Computed values

Compound & Space group & observed & Functional & Result \\
\hline
AuTeI & P2$_{1}$/c & optical gap 0.9 eV (approximate value, spectral reflectance) & r2SCAN+rVV10 & calculated band gap 0.74 eV \\
BiHgO$_{2}$Br & C2/c & - & r2SCAN+rVV10 & theoretical density 8.46 g/cm3; ΔE vs. competing phases 22 meV atom⁻¹; atomization energy per atom 3.03 eV/atom \\
Ba$_{2}$CuO$_{2}$Cl & R3m & - & r2SCAN+rVV10 & magnetic moment 0.00 μB/atom \\
α-P4S4 & C2/c & density 2.22 g/cm³ (α) & r2SCAN+D4 & theoretical density 2.23 g/cm3; ΔE vs. competing phases 26 meV atom⁻¹ \\